## Ga4SeS3 in Cm
HSE06+D3(BJ) results
bulk modulus: 40 GPa

## MnNiGe in Pnma, (001)-oriented surface, 7.0 Å thick film
PBEsol+DMFT results
largest lasting moment of a d shell in the paramagnet: 3.613 μB
largest instantaneous moment of a d shell: 3.741 μB

## Zr2Se in P6_3/mmc, (11-20)-oriented surface, 3.5 Å thick film
DFT-PBEsol results
work function: 4.2 eV

## BaMg2Sb2 in C2/c, neutral Sb interstitial, 40-atom cell, from the pure elements
DFT (r2SCAN) results
formation energy: 1.6 eV